Calculated properties

Formula & Symmetry & System & Functional & Remark & Result \\
\hline
Cd6HgS5Se2 & R3m & - & LDA & - & theoretical energy of the lowest unoccupied state relative to the highest occupied state 0.000 eV \\
Ba2SrSnTe4 & Amm2 & - & PET-OMAD-S (machine-learned potential) & - & bulk modulus B0 30 GPa \\
Ba₂SrRuO₆ & R-3 & N_O defect, 1 in 24 & r2SCAN+rVV10 & not the ground state & density of states within about 0.4 eV of the Fermi energy 0.296 states/eV per atom; spin polarization ratio near the Fermi energy 94.21 %; total spin moment per cell 7 Bohr magnetons; maximum atom-resolved spin moment 1.255 Bohr magnetons \\
TaMoSe₄ & Cm & - & GGA-PBEsol & doubtful: it includes the strain energy of another functional's geometry & formation energy -0.8 eV atom⁻¹ \\
(110)-oriented Y₅Ir₄Ni surface & P4/mmm & 4.7 Å film & GGA-PBEsol & - & E_surf 1.3 J/m² \\
(110)-oriented YRhSb surface & F-43m & 11.4 Å film & HSE & - & density of states within about 0.2 eV of the Fermi energy 0.494 states/eV per atom \\
CaScTaIr2 & I-4m2 & (100) surface, 4.3 Å film & HSE & doubtful: it includes the strain energy of another functional's geometry & E_surf 1.5 J/m² \\
MgAl11N8As4 & P3m1 & middle pair & PBEsol+D3(BJ) & - & density of states within about 0.4 eV of the Fermi energy 0.101 states/eV per atom \\